DFT results

crystal; system; theory; remark; ⟨ΔE_centroid⟩ (O K-edge XAS, same atom with defect minus without, mean over 71 sites) [eV]; lowest value over 71 sites of the oxygen K-edge X-ray absorption centroid shift, referenced to the same atom without the defect [eV]; O K-edge XAS center-of-mass shift relative to the same atom with no defect (top of the range over 71 sites) [eV]; standard deviation (1σ) of the O K-edge absorption centroid shift over 71 sites [eV]; defect-induced shift of the O K-edge XANES centroid for the same atom (mean of the 5 sites with 2 In + 1 Ga coordination) [eV]
InGaZnO4 (amorphous); O atom (of those within 4 Å) whose 1s level changes most at an O vacancy (charge +2); LAK with a full core hole on r2SCAN geometries; "such values missed their lab check; a learned potential made the glass; some sites include a lasting rearrangement of the glass"; -0.11; -0.77; 0.62; 0.28; -0.21